Simulation summary

When a Se substitutional on C (Se_C) in 3C-silicon carbide (F-43m) (charge +2, no free-carrier scattering, 1e20 defects/cm³) is calculated with HSE06 (partly with r²SCAN force constants) + T-matrix and Boltzmann transport (remark: the same calculation in r2SCAN missed its lab check on dopants that give free carriers; the defect's scattering is probably a little low; may not be converged in the phonon mesh), the lattice thermal conductivity κL at 200 K is 305 W/m-K, the lattice thermal conductivity κL at 400 K is 175 W/m-K and the lattice thermal conductivity κL at 600 K is 126 W/m-K.

We ran PBEsol (partly with r²SCAN force constants) + T-matrix and Boltzmann transport on an Al substitutional on In (Al_In) in InAs (indium arsenide) (neutral, 1e20 defects/cm³) (remark: the same calculation in r2SCAN missed its lab check; the host's gap nearly or wholly closes in this functional) and found that its lattice thermal conductivity κL at 200 K is 24.2 W/m-K, its lattice thermal conductivity κL at 400 K is 11.6 W/m-K and its lattice thermal conductivity κL at 600 K is 7.28 W/m-K.

We ran r²SCAN + T-matrix and Boltzmann transport on a P substitutional on O (P_O) in α-alumina (neutral, 1 unpaired electron, 1e20 defects/cm³, averaged over directions) (remark: this method missed its lab check; leaves out scattering by the defect's spin or reorientation) and found that its lattice thermal conductivity κL at 200 K is 48.7 W/m-K, its lattice thermal conductivity κL at 400 K is 21.9 W/m-K and its lattice thermal conductivity κL at 600 K is 15.0 W/m-K.

When W on Si's site in zinc-blende GeSi (F-43m) (ordered model, neutral, 2 unpaired electrons, 1e20 defects/cm³) is calculated with HSE06 (partly with r²SCAN force constants) + T-matrix and Boltzmann transport (remark: the same calculation in r2SCAN missed its lab check; leaves out scattering by the defect's spin or reorientation; from a small supercell, whose images affect the defect strongly; the real, disordered material conducts heat much less well), the lattice thermal conductivity κL at 200 K is 50.2 W/m-K, the lattice thermal conductivity κL at 400 K is 30.9 W/m-K and the lattice thermal conductivity κL at 600 K is 23.9 W/m-K.

When a La substitutional on B (La_B) in zinc-blende boron arsenide (neutral, La relaxed off the site, 1e20 defects/cm³) is calculated with r²SCAN + T-matrix and Boltzmann transport (remark: this method missed its lab check; rough, as an atom is too loosely held to be harmonic; its structure depends on the supercell's size), the lattice thermal conductivity κL at 200 K is 87.8 W/m-K, the lattice thermal conductivity κL at 400 K is 65.4 W/m-K and the lattice thermal conductivity κL at 600 K is 56.0 W/m-K.

We ran r²SCAN + T-matrix and Boltzmann transport on a substitutional Cu impurity (Cu_Ge) in Ge (germanium) (charge -3, no free-carrier scattering, 1e20 defects/cm³) (remark: this method missed its lab check on dopants that give free carriers; sensitive to a small gap between the defect's levels) and found that its lattice thermal conductivity κL at 200 K is 56.3 W/m-K, its lattice thermal conductivity κL at 400 K is 31.3 W/m-K and its lattice thermal conductivity κL at 600 K is 21.8 W/m-K.

When a substitutional Na impurity (Na_C) in diamond (carbon) (neutral, 3 unpaired electrons, 1e20 defects/cm³) is calculated with PBEsol (partly with r²SCAN force constants) + T-matrix and Boltzmann transport (remark: the same calculation in r2SCAN missed its lab check; leaves out scattering by the defect's spin or reorientation; from a small supercell, whose images affect the defect strongly; rough, as a distortion around the defect is nearly unstable), the lattice thermal conductivity κL at 200 K is 695 W/m-K, the lattice thermal conductivity κL at 400 K is 481 W/m-K and the lattice thermal conductivity κL at 600 K is 415 W/m-K.

We ran r²SCAN + T-matrix and Boltzmann transport on H at an interstitial site (H_i) in AlN (aluminum nitride) (charge +1, no free-carrier scattering, 1e20 defects/cm³, averaged over directions) (remark: this method missed its lab check on dopants that give free carriers; the defect's scattering is probably a little low; rough, as an atom is too loosely held to be harmonic) and found that its lattice thermal conductivity κL at 200 K is 201 W/m-K, its lattice thermal conductivity κL at 400 K is 107 W/m-K and its lattice thermal conductivity κL at 600 K is 76.4 W/m-K.

We ran r²SCAN + T-matrix and Boltzmann transport on interstitial Si in BN (F-43m) (neutral, 1e20 defects/cm³) (remark: this method missed its lab check) and found that its lattice thermal conductivity κL at 200 K is 339 W/m-K, its lattice thermal conductivity κL at 400 K is 212 W/m-K and its lattice thermal conductivity κL at 600 K is 189 W/m-K.

When an Al substitutional on Ga (Al_Ga) in GaAs (gallium arsenide) (neutral, 1e20 defects/cm³) is calculated with PBEsol (partly with r²SCAN force constants) + T-matrix and Boltzmann transport (remark: the same calculation in r2SCAN missed its lab check), the lattice thermal conductivity κL at 200 K is 50.0 W/m-K, the lattice thermal conductivity κL at 400 K is 23.4 W/m-K and the lattice thermal conductivity κL at 600 K is 14.8 W/m-K.

When a Sb substitutional on In (Sb_In) in c-indium oxide (S6-symmetric In site, charge +2, no free-carrier scattering, 1e20 defects/cm³) is calculated with PBEsol (partly with r²SCAN force constants) + T-matrix and Boltzmann transport (remark: the same calculation in r2SCAN missed its lab check on dopants that give free carriers; the defect's scattering is probably a little low), the lattice thermal conductivity κL at 200 K is 20.6 W/m-K, the lattice thermal conductivity κL at 400 K is 8.91 W/m-K and the lattice thermal conductivity κL at 600 K is 5.95 W/m-K.

We ran HSE06 (partly with r²SCAN force constants) + T-matrix and Boltzmann transport on a B substitutional on N (B_N) in GaN (gallium nitride) (charge +4, B relaxed off the site, like an interstitial beside a vacancy, no free-carrier scattering, 1e20 defects/cm³, averaged over directions) (remark: the same calculation in r2SCAN missed its lab check on dopants that give free carriers; the defect's scattering is probably a little low; from a small supercell, whose images affect the defect strongly; the force constants are rough) and found that its lattice thermal conductivity κL at 200 K is 76.6 W/m-K, its lattice thermal conductivity κL at 400 K is 45.5 W/m-K and its lattice thermal conductivity κL at 600 K is 34.9 W/m-K.

We ran PBEsol (partly with r²SCAN force constants) + T-matrix and Boltzmann transport on Sb on Si's site in beta-Si3N4 (P63/m) (charge -1, Sb relaxed off the site, like an interstitial beside a vacancy, no free-carrier scattering, 1e20 defects/cm³, averaged over directions) (remark: the same calculation in r2SCAN missed its lab check on dopants that give free carriers; the defect's scattering is probably a little low; this method makes the pure crystal's conductivity far too high) and found that its lattice thermal conductivity κL at 200 K is 69.7 W/m-K, its lattice thermal conductivity κL at 400 K is 45.1 W/m-K and its lattice thermal conductivity κL at 600 K is 34.3 W/m-K.

When a P substitutional on O (P_O) in rhombohedral ZnInGaO4 (indium gallium zinc oxide) (R3m) (ordered model, (3 Ga + 1 Zn)-coordinated O site, charge -1, no free-carrier scattering, 1e20 defects/cm³, averaged over directions) is calculated with r²SCAN + T-matrix and Boltzmann transport (remark: this method missed its lab check on dopants that give free carriers; the defect's scattering is probably a little low; the real, disordered material conducts heat much less well), the lattice thermal conductivity κL at 200 K is 26.4 W/m-K, the lattice thermal conductivity κL at 400 K is 12.9 W/m-K and the lattice thermal conductivity κL at 600 K is 8.76 W/m-K.

We ran HSE06 (partly with r²SCAN force constants) + T-matrix and Boltzmann transport on a P substitutional on O (P_O) in MgO (magnesium oxide) (neutral, 1 unpaired electron, 1e20 defects/cm³) (remark: the same calculation in r2SCAN missed its lab check; leaves out scattering by the defect's spin or reorientation; the change in the bonds probably reaches beyond the atoms calculated) and found that its lattice thermal conductivity κL at 200 K is 48.1 W/m-K, its lattice thermal conductivity κL at 400 K is 27.6 W/m-K and its lattice thermal conductivity κL at 600 K is 19.1 W/m-K.

We ran r²SCAN + T-matrix and Boltzmann transport on Ta on In's site in zinc-blende InP (F-43m) (charge +2, no free-carrier scattering, 1e20 defects/cm³) (remark: this method missed its lab check on dopants that give free carriers; the defect's scattering is probably a little low) and found that its lattice thermal conductivity κL at 200 K is 33.3 W/m-K, its lattice thermal conductivity κL at 400 K is 19.5 W/m-K and its lattice thermal conductivity κL at 600 K is 13.9 W/m-K.

We ran PBEsol (partly with r²SCAN force constants) + T-matrix and Boltzmann transport on a Co substitutional on B (Co_B) in zinc-blende boron phosphide (F-43m) (charge +1, 1 unpaired electron, no free-carrier scattering, 1e20 defects/cm³) (remark: the same calculation in r2SCAN missed its lab check on dopants that give free carriers; leaves out scattering by the defect's spin or reorientation; rough, as its spin state depends on the k-points) and found that its lattice thermal conductivity κL at 200 K is 137 W/m-K, its lattice thermal conductivity κL at 400 K is 81.2 W/m-K and its lattice thermal conductivity κL at 600 K is 62.4 W/m-K.

When V on Al's site in zinc-blende AlAs (F-43m) (neutral, 2 unpaired electrons, 1e20 defects/cm³) is calculated with PBEsol (partly with r²SCAN force constants) + T-matrix and Boltzmann transport (remark: the same calculation in r2SCAN missed its lab check; leaves out scattering by the defect's spin or reorientation), the lattice thermal conductivity κL at 200 K is 65.0 W/m-K, the lattice thermal conductivity κL at 400 K is 34.1 W/m-K and the lattice thermal conductivity κL at 600 K is 22.5 W/m-K.

When a substitutional Zn impurity (Zn_Si) in Si (silicon) (neutral, 2 unpaired electrons, 1e20 defects/cm³) is calculated with PBEsol (partly with r²SCAN force constants) + T-matrix and Boltzmann transport (remark: the same calculation in r2SCAN missed its lab check; leaves out scattering by the defect's spin or reorientation; rough, as its electronic state depends on the k-points), the lattice thermal conductivity κL at 200 K is 89.8 W/m-K, the lattice thermal conductivity κL at 400 K is 48.3 W/m-K and the lattice thermal conductivity κL at 600 K is 34.0 W/m-K.

When a H substitutional on O (H_O) in bromellite (beryllium oxide) (charge -1, H relaxed off the site, like an interstitial beside a vacancy, no free-carrier scattering, 1e20 defects/cm³, averaged over directions) is calculated with PBEsol (partly with r²SCAN force constants) + T-matrix and Boltzmann transport (remark: the same calculation in r2SCAN missed its lab check on dopants that give free carriers; the defect's scattering is probably a little low), the lattice thermal conductivity κL at 200 K is 253 W/m-K, the lattice thermal conductivity κL at 400 K is 134 W/m-K and the lattice thermal conductivity κL at 600 K is 95.8 W/m-K.